At the r²SCAN level, NbTaO<sub>5</sub> (space group Pm, monoclinic) shows a shortest distance from Ta to its first shell of neighbours of 1.929 Å and a longest distance from Ta to its first shell of neighbours of 2.174 Å.